{"compound": "ScInSnF6", "space_group": "P3m1", "method": "r2SCAN + spin-orbit coupling", "spin splitting of the valence band [meV]": 1, "magnitude of the conduction-band spin splitting [meV]": 160}
{"compound": "LaB2O4Br", "space_group": "P-1", "method": "r2SCAN + spin-orbit coupling", "spin splitting of the valence band [meV]": 0.00, "VB spin-splitting coefficient α [eV Å]": 0.00, "magnitude of the conduction-band spin splitting [meV]": 0.00, "conduction-band spin-splitting constant α [eV Å]": 0.00}
{"compound": "RbCuThSe3", "space_group": "Cmcm", "method": "r2SCAN + spin-orbit coupling", "spin splitting of the valence band [meV]": 0.00, "VB spin-splitting coefficient α [eV Å]": 0.00, "magnitude of the conduction-band spin splitting [meV]": 0.00, "conduction-band spin-splitting constant α [eV Å]": 0.00}
{"compound": "C6H22N2O6P2", "space_group": "P2_1/c", "method": "r2SCAN + spin-orbit coupling", "spin splitting of the valence band [meV]": 0.00, "VB spin-splitting coefficient α [eV Å]": 0.00, "magnitude of the conduction-band spin splitting [meV]": 0.00, "conduction-band spin-splitting constant α [eV Å]": 0.00}